First-principles data

| Formula | Symmetry | Case | Functional | Remark | Result |
|---|---|---|---|---|---|
| Ni₂Si (dinickel silicide) | Pnma | (102) surface plane, outer planes as cut: Ni2/Ni/Ni/Si at depths of 0.0/0.5/0.9/1.1 Å, axes: 5.0 × 3.7 × 7.0 Å | r2SCAN+rVV10//rev-vdW-DF2 | not checked against measurements | surface energy 2.48 J m-2 |
| NH/TiN(111) (1 ML, bulk-continuation N sites) | - | surface N atom (bonded to 3 Ti, and to Hf of the adsorbate; level with the adsorbate-free surface's top heavy atom) beside the adsorbed product of the step N-H* + Hf(NMe2)4 → N-Hf(NMe2)3* + HNMe2, adsorbed at a surface density of 1.08 × 10¹⁴ per cm² | RPBE ΔSCF on r2SCAN+rVV10 geometries | its lab check passed, but had no case like this; an idealized termination; the product may have lower forms | binding energy of the N 1s photoemission line (zero at the Fermi level, calibrated using one measured line) 395.88 eV; XPS chemical shift of N 1s from the substrate component -1.34 eV |
| Ni (nickel) | Fm3̄m | Cl trapped at a vacancy, ferromagnetic, Cl with 12 Ni neighbors | PBEsol on rescaled RPBE geometries | not checked against measurements | ZPE-uncorrected E_bind(Cl_i–vacancy) with attraction taken as positive 3.87 eV; ZPE-corrected binding energy Eb between interstitial Cl and the vacancy (RPBE ZPE, positive when binding is favourable) 3.91 eV |
| (10-12)[1-210] symmetric tilt grain boundary in hcp Ru | - | 32-site bicrystal supercell, smallest width 2.7 Å, 13 Å between boundaries, stretched along the boundary normal at 0 K with lateral dimensions fixed, 450 eV energy cutoff | r2SCAN | not checked against measurements; usually a few % past an instability | ideal tensile strength (maximum normal stress) 37.2 GPa |
| non-crystalline Si₃N₄ with 4.3 surface NH₂ and 4.3 surface NH per square nanometer | - | reaction N-H* + Hf(NMe2)4 → N-Hf(NMe2)3* + HNMe2 (Hf(NMe2)4 = tetrakis(dimethylamido)hafnium) at a full inhibitor layer of hexafluoroacetylacetone (enol) (bound by Hhfac + NH2* → C5HO2F6* + NH3; 1.7 per nm²), lateral cell area 1.16 nm², under 10 Pa of gas | transition-state theory on rev-vdW-DF2//r2SCAN+rVV10 | not checked against measurements; its edge-sharing tetrahedra may be unusually reactive; one patch of a glass that a learned potential made; the slab has a lower form; with estimated vibrations | log10 of the net rate per site in s⁻¹ at 150 °C, ignoring competing reactions -26.3; log10 of the net rate per site in s⁻¹ at 250 °C, ignoring competing reactions -22.6; log10 of the net rate per site in s⁻¹ at 350 °C, ignoring competing reactions -20.0 |
| TiSi₂ (titanium disilicide) | Fddd | Pᵢ defect, minimum-energy configuration, P uptake from P2 gas | RPBE on rescaled r2SCAN geometries | not checked against measurements; a lower, broken-up form of the interstitial isn't counted | E_sol (no ZPE) 1.62 eV; solution energy with zero-point vibrational energy (ZPVE) evaluated at the r2SCAN level 1.65 eV |
| NiGa | Pm3̄m | slip by [001] on (110) | RPBE on r2SCAN geometries | not checked against measurements | unstable stacking fault energy γ_usf with in-plane relaxation also allowed 280 mJ/m² |
| gaseous HfCl4(PH3) | - | name: tetrachloro(phosphine)hafnium | binary-encounter-Bethe (BEB) theory on Hartree-Fock orbitals with an ωB97M-V threshold | not checked against measurements; Hartree-Fock's electronic state may differ from DFT's | total electron impact ionisation cross-section at 12 eV 0.207 Å²; total electron impact ionisation cross-section at 15 eV 2.07 Å²; total electron impact ionisation cross-section at 20 eV 7.21 Å²; total electron impact ionisation cross-section at 30 eV 13.8 Å²; total electron impact ionisation cross-section at 50 eV 18.9 Å²; total electron impact ionisation cross-section at 70 eV 19.8 Å² |